Simulation summary

r2SCAN meta-GGA run on amorphous multicomponent oxide with In, Ga and Zn cations in a mole ratio of 2:3:1, O atom (bonded to 1 In and 2 Ga; 2.66 Å from the defect) at an O vacancy holding two H (charge 0; as two H on metals; the missing O was bonded to 2 In, 1 Ga and 1 Zn; nearest metals In at 1.8 Å, Ga at 2.1 Å, Zn at 2.4 Å, In at 2.4 Å and In at 3.4 Å) (remark: such values missed their lab check; a learned potential made the glass) finished: ¹⁷O C_Q = 5.69 MHz, asymmetry parameter of the nuclear quadrupole interaction = 0.33
LAK on r²SCAN geometries run on amorphous In-Zn mixed oxide with a molar In-to-Zn ratio of 1:1, O atom (bonded to 4 In; 3.55 Å from the defect) at interstitial H (charge -1; as a hydroxyl; nearest metals Zn at 2.3 Å, In at 2.5 Å, In at 2.6 Å, In at 2.8 Å and In at 2.8 Å) (remark: such values missed their lab check; a learned potential made the glass; metals trap two of the electrons, and in HSE06 such forms are almost never as stable as charge +1; includes a lasting rearrangement of the glass) finished: ¹⁷O C_Q = -3.62 MHz
HSE06 on r²SCAN geometries run on amorphous In-Zn mixed oxide with a molar In-to-Zn ratio of 1:2, O atom (bonded to 1 In and 2 Zn at 1.84 to 2.05 Å), no defects, quench #1 (remark: such values missed their lab check; a learned potential made the glass) finished: ¹⁷O C_Q = 4.99 MHz
HSE06 on r²SCAN geometries run on InGaZnO4 in a low-density amorphous state at 4.75 g/cm³, O atom (bonded to 1 Ga and 2 Zn; 2.88 Å from the defect) at interstitial H (charge -1; as a hydroxyl; nearest metals Ga at 2.4 Å, Ga at 2.5 Å, Zn at 2.5 Å, Zn at 3.2 Å and In at 3.4 Å) (remark: such values missed their lab check; a learned potential made the glass; metals trap two of the electrons, and in HSE06 such forms are almost never as stable as charge +1; includes a lasting rearrangement of the glass) finished: ¹⁷O C_Q = 5.28 MHz
r2SCAN meta-GGA run on amorphous multicomponent oxide with In, Ga and Zn cations in a mole ratio of 1:3:2, O atom (bonded to 1 In, 1 Ga and 2 Zn; to 1 Ga and 2 Zn without the defect; 3.69 Å from the defect) at an O vacancy holding one H (charge -1; as H on metal; the missing O was bonded to 2 Ga and 1 Zn; nearest metals Zn at 1.9 Å, Ga at 2.0 Å, Ga at 2.7 Å, Ga at 3.2 Å and In at 3.4 Å) (remark: such values missed their lab check; a learned potential made the glass; metals trap two of the electrons, and in HSE06 such forms are almost never as stable as charge +1) finished: ¹⁷O C_Q = 2.04 MHz, asymmetry parameter of the nuclear quadrupole interaction = 0.54
LAK on r²SCAN geometries run on amorphous multicomponent oxide with In, Ga and Zn cations in a mole ratio of 5:1:3, O atom (bonded to 4 In at 2.08 to 2.31 Å) (the lower in coupling of 2 such), no defects, quench #3 (remark: such values missed their lab check; a learned potential made the glass; the sign means little, as η is near 1) finished: ¹⁷O C_Q = 2.41 MHz
r2SCAN meta-GGA run on amorphous multicomponent oxide with In, Ga and Zn cations in a mole ratio of 1:1:2, O atom (bonded to 1 In, 1 Ga and 1 Zn; to 1 In, 1 Ga and 2 Zn without the defect; 2.88 Å from the defect) at an O vacancy holding one H (charge +1; as H on metal; the missing O was bonded to 1 In and 2 Zn; nearest metals Zn at 1.8 Å, In at 2.0 Å, Zn at 2.8 Å, Zn at 2.9 Å and Zn at 3.0 Å) (remark: such values missed their lab check; a learned potential made the glass) finished: ¹⁷O C_Q = 5.37 MHz, asymmetry parameter of the nuclear quadrupole interaction = 0.43
HSE06 on r²SCAN geometries run on amorphous multicomponent oxide with In, Ga and Zn cations in a mole ratio of 2:1:1, O atom (bonded to 3 Ga; 3.30 Å from the defect) at an O vacancy holding one H (charge -1; as H on metal; the missing O was bonded to 1 Ga and 2 Zn; nearest metals Zn at 1.6 Å, Ga at 1.6 Å, Zn at 2.2 Å, Zn at 2.6 Å and In at 3.3 Å) (remark: such values missed their lab check; a learned potential made the glass; the structure isn't a minimum in HSE06; it may ionize in a larger cell; metals trap two of the electrons, and in HSE06 such forms are almost never as stable as charge +1) finished: ¹⁷O C_Q = 4.52 MHz
r2SCAN meta-GGA run on amorphous multicomponent oxide with In, Ga and Zn cations in a mole ratio of 4:2:3, O atom (bonded to 2 In and 2 Zn; 3.64 Å from the defect) at interstitial H (charge +1; as a hydroxyl; nearest metals Zn at 2.4 Å, Zn at 2.5 Å, Ga at 2.6 Å, In at 2.7 Å and In at 2.8 Å) (remark: such values missed their lab check; a learned potential made the glass) finished: ¹⁷O C_Q = 2.32 MHz, asymmetry parameter of the nuclear quadrupole interaction = 0.61
LAK on r²SCAN geometries run on amorphous In-Zn mixed oxide with a molar In-to-Zn ratio of 1:5, O atom (bonded to 1 In and 3 Zn; 3.67 Å from the defect) at an O vacancy holding two H (charge +2; as one H on metal and a hydroxyl; the missing O was bonded to 1 In and 3 Zn; nearest metals Zn at 1.9 Å, Zn at 2.2 Å, In at 2.3 Å, Zn at 2.8 Å and Zn at 3.1 Å) (remark: such values missed their lab check; a learned potential made the glass) finished: ¹⁷O C_Q = -2.87 MHz
LAK on r²SCAN geometries run on amorphous multicomponent oxide with In, Ga and Zn cations in a mole ratio of 2:1:2, O atom (bonded to 2 In and 2 Zn at 1.98 to 2.23 Å), no defects, quench #2 (remark: such values missed their lab check; a learned potential made the glass) finished: ¹⁷O C_Q = -1.81 MHz
r2SCAN meta-GGA run on amorphous Ga-Zn oxide (Ga:Zn = 5:1), O atom (bonded to 2 Ga and 1 Zn; to 2 Ga and 2 Zn without the defect; 2.38 Å from the defect) at interstitial H (charge +1; as a hydroxyl; nearest metals Ga at 2.5 Å, Ga at 2.5 Å, Zn at 2.5 Å, Zn at 2.5 Å and Ga at 2.6 Å) (remark: such values missed their lab check; a learned potential made the glass; includes a lasting rearrangement of the glass; the sign means little, as η is near 1) finished: ¹⁷O C_Q = -4.11 MHz, asymmetry parameter of the nuclear quadrupole interaction = 0.99